First-principles data

At the ωB97M-V/SMD//B3LYP-D4 level, the aqueous oxidation of the Si-Si bond of SiH2F-SiH3 (a cluster model of silicon) by HO2⁻ (3 further explicit waters, etchant at 1 mol/L, multistep oxidation) (remark: this method missed its lab check) shows an E_elec(RC) rel. to isolated reactants of -25.2 kJ mol⁻¹, an electronic energy of adduct IM1 with respect to the separated reactants of -48.0 kJ mol⁻¹, an electronic energy of the second transition state relative to the separated reactants (Si-O forms and Si-O breaks) of -39.1 kJ/mol, an electronic energy of the adduct intermediate IM2 with respect to the separated reactants of -92.7 kJ mol⁻¹, an electronic energy of the third transition state relative to the separated reactants (Si-O forms, Si-Si breaks and O-O breaks) of -54.3 kJ/mol and a relative electronic energy of the product complex (separated reactants set to zero) of -630.4 kJ mol⁻¹. At the ωB97M-V/SMD//B3LYP-D4 level, the H₃PO₄-assisted aqueous reaction Si(NHSiH₃)₂(OH)-OSiH₃ + H2O (Si–O cleavage, Si oxynitride cluster model) (associative pathway, 3 additional explicit waters, etchant concentration 1 mol/L) (remark: this method missed its lab check) shows an E_elec(RC) rel. to isolated reactants of -29.7 kJ mol⁻¹, an electronic energy change from the separated reactants to the first transition state (forming the Si-O bond) of -12.1 kJ mol⁻¹, an electronic energy of adduct IM1 with respect to the separated reactants of -45.9 kJ mol⁻¹, a TS2 electronic energy (H transfer, vs. free reactants) of -41.2 kJ mol⁻¹, an electronic energy of the adduct intermediate IM2 with respect to the separated reactants of -47.2 kJ mol⁻¹ and a ΔE_el of the H-transfer transition state TS3 vs. separated reactants of -14.4 kJ mol⁻¹. According to ωB97M-V/SMD//B3LYP-D4, the aqueous cleavage of the Y-O bond of Y(OH)2(H2O)-OSi(OH)3 (a cluster model of a silicate of Y) by HF (3 further explicit waters, etchant at 1 mol/L, a path on which the metal first binds the new group) (remark: this method missed its lab check; includes the metal's uptake of water; the metal may hold too few waters; forms with a further bridge, which can be much lower, were left out) has an E_elec(RC) rel. to isolated reactants of -152.8 kJ mol⁻¹, an electronic energy change from the separated reactants to the first transition state (forming the Y-F bond) of -131.5 kJ mol⁻¹, an E_el(INT1, bond intact, new non-water group on the metal) − E_el(separated reactants) of -172.0 kJ mol⁻¹, a second-step (2 H transfers) transition-state electronic energy relative to the reactants at infinite separation of -124.7 kJ mol⁻¹, an electronic energy of IM2 (uncleaved, with a new non-water group attached to the metal) relative to the sum of the isolated reactant energies of -136.7 kJ mol⁻¹ and an electronic energy of the third transition state (Y–O bond breaking) with respect to the separated reactants of -128.0 kJ mol⁻¹. At the ωB97M-V/SMD//B3LYP-D4 level, Si–Si oxidation by HO₂⁻(aq) in silicon modeled as the Si(OH)₃-SiH₃ cluster (multistep oxidation in 1 M etchant with 6 extra explicit solvent waters) (remark: this method missed its lab check) shows an E_elec(RC) rel. to isolated reactants of -81.6 kJ mol⁻¹, an electronic energy change from the separated reactants to the first transition state (forming the Si-O bond) of -54.1 kJ mol⁻¹, an electronic energy of the intermediate (IM, adduct) relative to the separated-reactant asymptote of -68.4 kJ mol⁻¹, an electronic energy of the second transition state relative to the separated reactants (Si-O forms, Si-Si breaks, O-O breaks and H transfer) of -34.8 kJ/mol and a relative electronic energy of the product complex (separated reactants set to zero) of -627.0 kJ mol⁻¹. At the ωB97M-V/SMD//B3LYP-D4 level, the aqueous cleavage of the Si-O bond of Si(OSiH3)2(OH)-OH (a cluster model of SiO2) by HF (3 further explicit waters, etchant at 1 mol/L, associative path) (remark: this method missed its lab check) shows an E_elec(RC) rel. to isolated reactants of -38.1 kJ mol⁻¹, an electronic energy of the first transition state (Si–F bond formation with hydrogen transfer) with respect to the isolated reactants of -10.7 kJ mol⁻¹, an electronic energy of adduct IM1 with respect to the separated reactants of -35.2 kJ mol⁻¹, a second-step (2 H transfers) transition-state electronic energy relative to the reactants at infinite separation of -14.0 kJ mol⁻¹, an electronic energy of the adduct intermediate IM2 with respect to the separated reactants of -44.5 kJ mol⁻¹ and an electronic energy of the third transition state (Si–O bond breaking) with respect to the separated reactants of -34.3 kJ mol⁻¹. At the ωB97M-V/SMD//B3LYP-D4 level, the aqueous cleavage of the In-P bond of In(OH)2(H2O)-PH2 (a cluster model of InP) by water (3 further explicit waters, in pure water, hydrolysis) (remark: this method missed its lab check; includes the metal's uptake of water; the metal may hold too few waters) shows an E_elec(RC) rel. to isolated reactants of -69.9 kJ mol⁻¹, an electronic energy of the first transition state relative to the separated reactants (H transfer) of 43.3 kJ/mol, an electronic energy of the intermediate relative to the separated reactants (with the bond whole and no new group other than water on the metal) of -22.1 kJ/mol and a relative electronic energy of the product complex (separated reactants set to zero) of -7.8 kJ mol⁻¹. At the ωB97M-V/SMD//B3LYP-D4 level, the aqueous cleavage of the B-O bond of [B(OH)2F-OSiH3]⁻ (a cluster model of borosilicate glass) by acid hydrolysis with H3O⁺ (explicit solvation by 3 extra waters, 1 molar etchant, dissociative channel) (remark: this method missed its lab check) shows an E_elec(RC) rel. to isolated reactants of -76.8 kJ mol⁻¹, an electronic energy of the first transition state relative to the separated reactants (B-O breaks) of -41.7 kJ/mol, an electronic energy of the intermediate relative to the separated reactants (with the bond broken and nothing in its place) of -60.3 kJ/mol, an electronic energy at the second saddle point (forming B···O bond) with the separated reactants taken as zero of -43.4 kJ mol⁻¹ and a relative electronic energy of the product complex (separated reactants set to zero) of -62.2 kJ mol⁻¹. At the ωB97M-V/SMD//B3LYP-D4 level, HF attack on Si(OH)F₂-H with Si–H cleavage in water (associative pathway, 3 additional explicit waters, etchant concentration 1 mol/L) (remark: this method missed its lab check) shows an E_elec(RC) rel. to isolated reactants of -24.7 kJ mol⁻¹, an electronic energy of the first transition state (Si–F bond formation with hydrogen transfer) with respect to the isolated reactants of -19.5 kJ mol⁻¹, an electronic energy of the intermediate (IM, adduct) relative to the separated-reactant asymptote of -52.0 kJ mol⁻¹, an electronic energy of the second transition state relative to the separated reactants (Si-H breaks and 2 H transfers) of 17.7 kJ/mol and a relative electronic energy of the product complex (separated reactants set to zero) of -107.2 kJ mol⁻¹.